Computed values

Task: estimate the r²SCAN with HSE06 band edges result for V(S) in AgDy₃GeS₇ (P6₃) (6c position, (x, y, z) = (0.1, 0.58, 0.65), growth chemical potentials minimizing the defect's E_form) (remark: further charges may be stable).
Answer: formation energy with Fermi level at valence band top (charge +2) -0.65 eV, formation energy with Fermi level at valence band top (charge +1) 0.64 eV and formation energy with Fermi level at valence band top (charge 0) 1.18 eV